First-principles data

Sn2TeSe2S4 (C2) was studied in SCAN (remark: doubtful: it includes the strain energy of another functional's geometry), where its enthalpy of mixing ΔH_mix from the P-31m end members Sn2TeS6 and Sn2TeSe6 equals 2.826 meV/atom.